crystal  symmetry  method  calculated Eg [eV]
RhPdAuIn2  P2/m  HSE06 hybrid DFT  0.00
Pd4Ag3Hg  C2/m  r2SCAN meta-GGA  0.00